{"formula": "4H-silicon carbide", "case": "rhenium replacing silicon (Re_Si), 4H polytype, charge 0, spin 1/2, on the hexagonal site of Si, about Cs symmetry, nucleus: Si with 4 C at 1.88 to 1.90 Å, 3.1 Å from the atom with the most spin, mean of 2 alike", "xc": "r²SCAN on HSE06 geometries", "remark": "a mean over unlike nuclei or directions; the isotropic part lacks core polarization", "isotropic ²⁹Si hyperfine coupling a [MHz]": -47.5, "axial ²⁹Si hyperfine coupling b (A∥ = a + 2b) [MHz]": -3.87}
{"formula": "diamond cubic Si", "sg": "Fd-3m", "case": "Al on Si's site next to Au on Si's site, charge 0, spin 1, about C3v symmetry, nucleus: Si with 4 Si at 2.34 to 2.36 Å, 3.91 Å from the atom with the most spin, mean of 6 alike", "xc": "PBEsol on HSE06 geometries", "remark": "the ground state is unsure; the isotropic part lacks core polarization", "isotropic ²⁹Si hyperfine coupling a [MHz]": -3.53, "axial ²⁹Si hyperfine coupling b (A∥ = a + 2b) [MHz]": -1.72}
{"formula": "zinc-blende Si0.5Ge0.5", "case": "gallium–gallium complex (Ga_Si–Ga_Si), an ordered alloy, charge -1, spin 1/2, about C2v symmetry, nucleus: Si with 4 Ge at 2.40 Å, 6.05 Å from the atom with the most spin, mean of 2 alike", "xc": "HSE06", "remark": "the cell is far too small for this state; the isotropic part lacks core polarization", "isotropic ²⁹Si hyperfine coupling a [MHz]": -4.16, "axial ²⁹Si hyperfine coupling b (A∥ = a + 2b) [MHz]": -3.59}
{"formula": "β-silicon nitride", "sg": "P63/m", "case": "interstitial rhodium atom (Rh_i), charge +1, spin 1, about S6 symmetry, nucleus: Si with 4 N at 1.72 to 1.76 Å, 3.47 Å from the atom with the most spin, mean of 6 alike", "xc": "DD-PBE0 on HSE06 geometries", "remark": "the isotropic part lacks core polarization", "isotropic ²⁹Si hyperfine coupling a [MHz]": 1.62, "axial ²⁹Si hyperfine coupling b (A∥ = a + 2b) [MHz]": -0.31}